formula  case  method  remark  result
the aqueous cleavage of the Si-N bond of Si(NH2)2F-NHSiH3 (a cluster model of silicon nitride) by F⁻  no further explicit waters, etchant at 1 mol/L, associative path  PBE0-D3(BJ)/SMD//B3LYP-D4  this method missed its lab check; with so few waters the separated reactants lie too high, so the etchant seems too reactive; ωB97M-V's Si-N barriers are far below those from measured etch rates  maximum Gibbs energy rise from the reactants or any minimum to a later transition state at 25 °C 121.6 kJ/mol; lg(k/s⁻¹) per bond from Eyring theory at 25 °C and c(etchant) = 1 mol/L -8.5
aqueous acidic Si–N hydrolysis in a silicon nitride cluster model (ring Si(NH2)2NH(SiH2NH), site Si(NH2)2-NH, acid H3O⁺)  plus 3 explicit H2O, etchant conc. 1 M, proceeding associatively  DLPNO-CCSD(T)/CBS//B3LYP-D4 plus ωB97M-V/SMD solvation  this method missed its lab check; probably overstates the barrier, as another protonated group would leave first; ωB97M-V's Si-N barriers are far below those from measured etch rates  maximum Gibbs energy rise from the reactants or any minimum to a later transition state at 25 °C 26.2 kJ/mol; lg(k/s⁻¹) per bond from Eyring theory at 25 °C and c(etchant) = 1 mol/L 8.2
aqueous cleavage of the B-N bond of B(OH)2-NHBH2 (a cluster model of boron nitride) by HF  plus 3 explicit H2O, etchant conc. 1 M, proceeding associatively  DLPNO-CCSD(T)/CBS//B3LYP-D4 plus ωB97M-V/SMD solvation  this method missed its lab check  maximum Gibbs energy rise from the reactants or any minimum to a later transition state at 25 °C 73.9 kJ/mol; lg(k/s⁻¹) per bond from Eyring theory at 25 °C and c(etchant) = 1 mol/L -0.2
oxidation of the Si–H bond in the silicon cluster model Si(SiH3)3–H by aqueous H2SO5  3 extra waters included explicitly, relative to the preassociated etchant at 1 M, single-step oxidation path  r²SCAN-D4/SMD//B3LYP-D4  this method missed its lab check; B3LYP-D4 and ωB97M-V disagree, so the saddle may be misplaced  maximum Gibbs energy rise from the reactants or any minimum to a later transition state at 25 °C 75.8 kJ/mol; base-10 logarithm of the per-bond Eyring rate in s⁻¹ at 25 °C and a pre-associated etchant concentration of 1 mol L⁻¹ -0.5
hydrolysis of the Ge–Sn bond in the GeSn cluster model GeF3-SnH3 by H2O in aqueous solution  associative mechanism, in pure water, 3 extra water molecules treated explicitly  ωB97M-V/C-PCM//B3LYP-D4  this method missed its lab check  maximum Gibbs energy rise from the reactants or any minimum to a later transition state at 25 °C 175.6 kJ/mol; decadic logarithm of the Eyring–Polanyi rate per bond in s⁻¹ at 25 °C in neat water -18.0
hydrolytic Si–O bond cleavage in the gallium silicate cluster Si(OH)3-OGa(OH)2(H2O) with aqueous H3O⁺ as the acid  plus 3 explicit H2O, etchant conc. 1 M, proceeding associatively  ωB97M-V/C-PCM//B3LYP-D4  this method missed its lab check; the metal has fewer neighbors than in many solids, so may react far more easily than its film; the metal may hold too few waters; forms with a further bridge, which can be much lower, were left out  maximum Gibbs energy rise from the reactants or any minimum to a later transition state at 25 °C 62.2 kJ/mol; lg(k/s⁻¹) per bond from Eyring theory at 25 °C and c(etchant) = 1 mol/L 1.9
Si–C cleavage reaction Si(OSiH3)3–CH3 + F⁻ + NH4⁺ in water (cluster model of low-k OSG)  3 additional explicit water molecules, 1 M preassociated etchant, alternative associative pathway, not the lowest path found  LC-ωPBE-D3(BJ)/SMD//B3LYP-D4  this method missed its lab check  maximum Gibbs energy rise from the reactants or any minimum to a later transition state at 25 °C 187.5 kJ/mol
aqueous-phase B–O bond scission by HF + H3O⁺ in the B2O3 model cluster B(OH)2-OB(OH)2  explicit solvation by 3 extra waters, 1 molar etchant in preassociated form, associative channel  r²SCAN-D4/SMD//B3LYP-D4  this method missed its lab check  maximum Gibbs energy rise from the reactants or any minimum to a later transition state at 25 °C 45.1 kJ/mol; base-10 logarithm of the per-bond Eyring rate in s⁻¹ at 25 °C and a pre-associated etchant concentration of 1 mol L⁻¹ 4.9
the aqueous cleavage of the Ge-H bond of GeH(GeH3)2-H (a cluster model of germanium) by HF  6 further explicit waters, etchant at 1 mol/L, direct path with no adduct  ωB97M-V/SMD//B3LYP-D4  this method missed its lab check; ωB97M-V's barriers for Ge and SiGe are far above those from measured etch rates  maximum Gibbs energy rise from the reactants or any minimum to a later transition state at 25 °C 136.9 kJ/mol; lg(k/s⁻¹) per bond from Eyring theory at 25 °C and c(etchant) = 1 mol/L -11.2; log_10 of the per-bond second-order Eyring rate constant (M⁻¹ s⁻¹) at 25 °C in the dilute limit -11.2
the aqueous cleavage of the Si-Si bond of Si(SiH3)2(OH)-SiH3 (a cluster model of silicon) by HF2⁻  1 further explicit water, etchant at 1 mol/L, associative path  ωB97M-V/C-PCM//B3LYP-D4  this method missed its lab check; rough, as its top isn't a saddle; with so few waters the separated reactants lie too high, so the etchant seems too reactive  maximum Gibbs energy rise from the reactants or any minimum to a later transition state at 25 °C 69.4 kJ/mol; lg(k/s⁻¹) per bond from Eyring theory at 25 °C and c(etchant) = 1 mol/L 0.6
reaction of HF with VO(OH)2–OVO(OH)2 (model compound for V2O5) that cleaves the V–O linkage in aqueous solution  3 additional explicit H₂O, etchant at 1 mol L⁻¹, path starting with binding of the new group at the metal center  r²SCAN-D4/SMD//B3LYP-D4  this method missed its lab check; the metal has fewer neighbors than in many solids, so may react far more easily than its film; the metal may hold too few waters; ωB97M-V's barriers on metals are below measured ones; forms with a further bridge, which can be much lower, were left out  maximum Gibbs energy rise from the reactants or any minimum to a later transition state at 25 °C 58.9 kJ/mol; lg(k/s⁻¹) per bond from Eyring theory at 25 °C and c(etchant) = 1 mol/L 2.5
aqueous reaction Si(OH)F2-OH + H3O⁺ (acid hydrolysis of the Si-O bond)  plus 3 explicit H2O, etchant conc. 1 M, proceeding associatively  LC-ωPBE-D3(BJ)/SMD//B3LYP-D4  this method missed its lab check; probably too high, as the hydronium must stay beside the bond  maximum Gibbs energy rise from the reactants or any minimum to a later transition state at 25 °C 65.2 kJ/mol; lg(k/s⁻¹) per bond from Eyring theory at 25 °C and c(etchant) = 1 mol/L 1.4
the aqueous cleavage of the Zr-O bond of ZrF3-OZr(OH)3 (a cluster model of ZrO2) by HF  3 further explicit waters, etchant at 1 mol/L, a path on which the metal first binds the new group  PBE0-D3(BJ)/SMD//B3LYP-D4  this method missed its lab check; another path, with a much lower barrier, may be taken instead; the metal has fewer neighbors than in many solids, so may react far more easily than its film; the metal may hold too few waters; ωB97M-V's barriers on metals are below measured ones; forms with a further bridge, which can be much lower, were left out  maximum Gibbs energy rise from the reactants or any minimum to a later transition state at 25 °C 50.0 kJ/mol; lg(k/s⁻¹) per bond from Eyring theory at 25 °C and c(etchant) = 1 mol/L 4.0
In-As bond oxidation in an aqueous medium with HO2⁻ as the oxidant (InAs represented by an In(OH)2(H2O)-AsH2 cluster)  3 additional explicit water molecules, 1 M etchant, stepwise oxidation, alternative to the lowest pathway found  ωB97M-V/SMD//B3LYP-D4  this method missed its lab check; probably too high, as this functional overestimates saddles with a long O-O bond; the metal has fewer neighbors than in many solids, so may react far more easily than its film; the metal may hold too few waters; ωB97M-V's barriers on metals are below measured ones  maximum Gibbs energy rise from the reactants or any minimum to a later transition state at 25 °C 117.9 kJ/mol
the aqueous cleavage of the Sn-O bond of Sn(OH)3-OSn(OH)3 (a cluster model of SnO2) by acid hydrolysis with H3O⁺  1 further explicit water, etchant at 1 mol/L, hydrolysis  ωB97M-V/SMD//B3LYP-D4  this method missed its lab check; the metal has fewer neighbors than in many solids, so may react far more easily than its film; the metal may hold too few waters; with so few waters the separated reactants lie too high, so the etchant seems too reactive; ωB97M-V's barriers on metals are below measured ones; forms with a further bridge, which can be much lower, were left out  maximum Gibbs energy rise from the reactants or any minimum to a later transition state at 25 °C 34.7 kJ/mol; lg(k/s⁻¹) per bond from Eyring theory at 25 °C and c(etchant) = 1 mol/L 6.7
the aqueous oxidation of the Si-Si bond of SiH2(OH)-Si(SiH3)(GeH3)2 (a cluster model of SiGe) by H2O2  3 further explicit waters, etchant at 1 mol/L, multistep oxidation  ωB97M-V/SMD//B3LYP-D4  this method missed its lab check  maximum Gibbs energy rise from the reactants or any minimum to a later transition state at 25 °C 89.5 kJ/mol; lg(k/s⁻¹) per bond from Eyring theory at 25 °C and c(etchant) = 1 mol/L -2.9; log_10 of the per-bond second-order Eyring rate constant (M⁻¹ s⁻¹) at 25 °C in the dilute limit -2.9